rev-vdW-DF2 gives CpZr(NMe2)3 adsorbed on clean Pd(111) (coverage 0.95 per nm², intact) a shortest bond length between an N atom of the adsorbate and an Pd atom of the surface of 2.18 Å.